First-principles data

Task: estimate the ωB97M-V//ωB97X-D3(BJ) result for gaseous BCl3 (name: boron trichloride).
Answer: B 2p share of the extra electron's orbital in the relaxed anion 38 %, Cl 3p share of the extra electron's orbital in the relaxed anion 27 %, B 2s share of the extra electron's orbital in the relaxed anion 19 %, share of the extra electron's orbital in the relaxed anion that lies outside the free atoms' occupied shells 16 % and root-mean-square radius of the extra electron's orbital in the relaxed anion 1.9 Å

Task: estimate the CCSD(T)//ωB97X-D3(BJ) result for the reaction BeF(g) + e⁻ → Be⁺(g) + F⁻(g) + e⁻ (remark: not checked against measurements).
Answer: thermochemical threshold energy at 0 K 11.74 eV

Q: What does r2SCAN+rVV10 give for the reaction Ge-S + H2O → Ge-OH + H-S of one molecule with one Ge-S bond in amorphous GeS2 (at one 2.22 Å bond picked as typical, with the attacked Ge bonded to 4 S, and the leaving S to 2 Ge at an angle of 100° to the bond, at the transition state) (remark: a learned potential made the glass; a higher saddle may lie on the way)?
A: The distance from the attacked Ge to the leaving S is 2.92 Å, the distance from the attacked Ge to the molecule's O is 1.91 Å, the distance from the molecule's O to the transferred H is 1.02 Å and the distance from the leaving S to the transferred H is 1.96 Å.

Q: What does r2SCAN with HSE06 band edges give for a Cl substitutional on As in CuAu-ordered GaAlAs2 (space group P-4m2) (ordered alloy) (remark: a further charge may be stable)?
A: The highest stable charge is 2 e.